DFT results

PBEsol run on wurtzite AlN, H-on-N substitution (HN), in the q = +2 charge state finished: smallest eigenvalue of the on-site force-constant matrix of H = 2.3 eV/Å², on-site IFC of H (intermediate axis) = 2.9 eV/Å², on-site force constant of H along the stiffest direction = 2.9 eV/Å²
r²SCAN run on diamond (C), H at a substitutional site (HC), q = +1, with off-site relaxation of the hydrogen atom finished: smallest eigenvalue of the on-site force-constant matrix of H = 6.4 eV/Å², on-site IFC of H (intermediate axis) = 6.4 eV/Å², on-site force constant of H along the stiffest direction = 40.1 eV/Å²
HSE06 run on zinc-blende GeSi (space group F-43m), interstitial H, ordered model, charge +1 (remark: rough, as an atom is too loosely held to be harmonic) finished: smallest eigenvalue of the on-site force-constant matrix of H = 0.4 eV/Å², on-site IFC of H (intermediate axis) = 0.4 eV/Å², on-site force constant of H along the stiffest direction = 15.5 eV/Å²
r²SCAN run on m-HfO₂, H-on-O substitution (HO), +1 charged defect at the triply coordinated oxygen position finished: smallest eigenvalue of the on-site force-constant matrix of H = 2.1 eV/Å², on-site IFC of H (intermediate axis) = 4.6 eV/Å², on-site force constant of H along the stiffest direction = 7.0 eV/Å²
PBEsol run on wurtzite GaN, interstitial H atom (Hᵢ), in the q = -1 charge state finished: smallest eigenvalue of the on-site force-constant matrix of H = 5.1 eV/Å², on-site IFC of H (intermediate axis) = 6.9 eV/Å², on-site force constant of H along the stiffest direction = 6.9 eV/Å²
HSE06 run on zinc-blende AlP (space group F4̄3m, no. 216), H-on-P substitution (HP), charge-neutral defect, H relaxed from the lattice site to an interstitial-like position next to a vacancy finished: smallest eigenvalue of the on-site force-constant matrix of H = 1.6 eV/Å², on-site IFC of H (intermediate axis) = 1.8 eV/Å², on-site force constant of H along the stiffest direction = 5.7 eV/Å²
r²SCAN run on 3C-SiC (space group F-43m), H on C's site, charge +1, H relaxed off the site, like an interstitial beside a vacancy finished: smallest eigenvalue of the on-site force-constant matrix of H = 3.0 eV/Å², on-site IFC of H (intermediate axis) = 3.5 eV/Å², on-site force constant of H along the stiffest direction = 7.9 eV/Å²
PBEsol run on monoclinic ZrO₂ (space group P2₁/c, no. 14), H-on-O substitution (HO), +1 charged defect at the triply coordinated oxygen position finished: smallest eigenvalue of the on-site force-constant matrix of H = 1.7 eV/Å², on-site IFC of H (intermediate axis) = 4.3 eV/Å², on-site force constant of H along the stiffest direction = 6.5 eV/Å²